Calculated properties

PuAl4 intermetallic in Imma by r²SCAN -> theoretical VBM–CBM gap 0.00 eV
lead magnesium plutonium oxide Pb2MgPuO8 in Cmmm by r²SCAN -> effective mass of electrons along the crystallographic c axis 7.2 m₀, electron m* (∥ b) 8.0 m₀
Mg4Zn3In intermetallic in P4/mmm by r²SCAN -> resistivity × MFP, worst axis 9.14 ×10⁻¹⁶ Ω m²
cesium plutonium oxide Cs4PuO5 in I4 by r2SCAN+U -> electric field gradient (EFG) Vzz at cesium nuclei -12.6 ×10²¹ V/m², (Vxx − Vyy)/Vzz at the Cs site 0.69, size of the Cs NMR quadrupolar coupling CQ 1.04 MHz, highest ν_NQR(Cs) 0.212 MHz